First-principles data

| crystal | symmetry | theory | remark | formation energy [eV per atom] |
|---|---|---|---|---|
| CuMnSe₂ | R-3m | DFT (PBEsol) | doubtful: it includes the strain energy of another functional's geometry | -0.25 |
| InAl2P2As | Imm2 | PET-OMAD-S (machine-learned potential) | - | -0.40 |
| NaSc₂CuO₄ | C2/m | DFT (PBEsol) | doubtful: it includes the strain energy of another functional's geometry | -2.56 |
| Mn₃Co₂NiSi₆ | Cmmm | DFT (PBEsol) | - | -0.42 |
| Sb2AlP2As | Cm | MACE-MPA-0+D3(BJ) (machine-learned potential) | doubtful: it relaxed to a cell whose proportions differ from the given one's by over 8% | 0.05 |
| Y₆SiC₂Pb | P4/mmm | revPBE | doubtful: it includes the strain energy of another functional's geometry | -0.54 |
| Fe₅GaC₂ | I4/mcm | DFT (PBE) | - | 0.22 |
| InGaAsSb | Pmm2 | r2SCAN meta-GGA | doubtful: it includes the strain energy of another functional's geometry | -0.27 |
| Nb₂RuCo₃ | P6₃/mmc | PET-OMat-S (machine-learned potential) | - | -0.16 |
| Ge2CO2 | I-4m2 | MACE-MPA-0+D3(BJ) (machine-learned potential) | - | -0.78 |
| lanthanum niobate | P-4m2 | DFT-LDA | - | -3.25 |
| Sc₂AlBN₄ | Pm | SCAN | doubtful: it includes the strain energy of another functional's geometry | -1.38 |
| MnSb₂FeO₆ | R3 | PW91 | doubtful: it includes the strain energy of another functional's geometry | -1.33 |
| AgCu₃Ni₂Sn₂ | R3m | DFT (PBEsol) | - | 0.02 |
| MgAlSe₂I | P2/m | DFT (PBEsol) | - | -0.74 |
| HfZrGe₂O₈ | I-4 | MACE-MPA-0+D3(BJ) (machine-learned potential) | - | -2.82 |
| TaTiRu₃Co₃ | P4mm | r2SCAN meta-GGA | - | -0.12 |
| Zn₆Te₅Se | P31m | r2SCAN meta-GGA | - | -0.60 |
| LaSb2As3 | P-6m2 | r2SCAN meta-GGA | - | -0.39 |
| VWN₂ | P-6m2 | SCAN | doubtful: it includes the strain energy of another functional's geometry | -0.81 |
| HfTi₃O₈ | C222 | DFT-LDA | doubtful: it includes the strain energy of another functional's geometry | -3.48 |
| KYHf2O6 | Amm2 | SCAN | doubtful: it includes the strain energy of another functional's geometry | -3.58 |
| AlSn | Pm-3m | PBE+D3(BJ) | - | 0.16 |
| iron(III) tantalate | P2₁/c | r2SCAN meta-GGA | not the ground state | -2.48 |